MoVS2Se2 (P3m1)
functional: HSE12s
theoretical band gap: 0.00 eV

zirconium vanadium antimonide ZrVSb (No. 139)
functional: AM05
theoretical band gap: 0.00 eV